First-principles data

## AlGaN2 (space group Amm2, orthorhombic)
PET-OMAD-S (machine-learned potential) results
remark: doubtful: it includes the strain energy of another functional's geometry
E_f: -0.61 eV/atom